Calculated properties

Cr2 Ge2 La2 N1 (space group C2/m) / DFT (r2SCAN) / Curie Weiss temperature -639 K
Hf2ON2 (space group P1), N on O's site, site 1a at 0.24 0.78 0.74, in the growth that favours it most / r2SCAN with HSE06 band edges (remark: further charges may be stable) / formation energy with Fermi level at valence band top (charge 0) 1.41 eV / formation energy with Fermi level at valence band top (charge -1) 1.81 eV
Ag3 S4 Sb1 (space group I-42m) / GW (G0W0@r2SCAN) / theoretical band gap 1.26 eV
petedunnite (CaZnSi2O6) (space group C2/c), calcium-on-zinc antisite defect, under the most favorable growth conditions for the defect / r2SCAN with HSE06 band edges / formation energy with Fermi level in mid gap 0.64 eV
Co2 Fe1 Ga2 Ir2 Ti1 (space group P-4m2) / DFT (r2SCAN) / field gradient Vzz (Fe) 0.12 ×10²¹ V/m² / field gradient's asymmetry (Co) 0.25
diamond (C), substitutional phosphorus impurity neighboring a substitutional arsenic impurity / DFT (r2SCAN) (remark: As_C–P_C(0) is lower with its parts further apart) / binding energy (positive if they attract) (As_C(0) + P_C(0) → As_C–P_C(0)) -0.07 eV
Ir1 Mn1 O6 Sr1 (space group P312) / r2SCAN+U / field gradient Vzz (Ir) 9.29 ×10²¹ V/m² / field gradient's asymmetry (Ir) 0.00 / quadrupole coupling size (Ir) 183 MHz / highest NQR line (Ir) 91.7 MHz
Ba6 Br3 Ir1 Se2 (space group C2/m) / r2SCAN+rVV10 / formation energy -1.81 eV/atom
Co5 Ir1 (space group P-62m) / r2SCAN+SOC / orbital moments (spins along c, Ir) 0.069 μB / orbital moments (spins along a, Ir) 0.092 μB
Ga1 Hf1 Ir1 Ni1 (space group F-43m), iridium-193 Mössbauer spectra / DFT (r2SCAN) / quadrupole splitting (Ir) 0.18 mm/s / field gradient Vzz (Ir) 1.16 ×10²¹ V/m² / field gradient's asymmetry (Ir) 0.00
ReO3-type UO3, cerium at the uranium position, in equilibrium with the host's decomposition products / r2SCAN with HSE06 band edges (remark: The perfect crystal gains by a distortion that a defect or a carrier set off in another calculation, so it is probably unstable at 0 K, and these numbers are for the undistorted form) / formation energy with Fermi level at valence band top (charge +1) 2.02 eV
orthorhombic FeSe2(001) on a tetragonal NbO2(100) substrate / r2SCAN+rVV10 with HSE06 band edges / valence offset (film less substrate) 0.42 eV / conduction offset (film less substrate) 0.46 eV